Compound & Method & Remark & Distance to the nearest Mo atom (at the easiest hop's saddle) [Å] & Height above the clean surface's outermost atom (at the easiest hop's saddle) [Å] & Bader charge (at the easiest hop's saddle) [e] & Magnitude of its Hirshfeld spin moment (at the easiest hop's saddle) [μB] \\
\hline
individual Mo ad-atom on Mo(110) whose topmost layer has one in four atoms replaced by Ag & r²SCAN+rVV10 & the added element's arrangement is assumed & 2.22 & 1.65 & 0.18 & 2.45 \\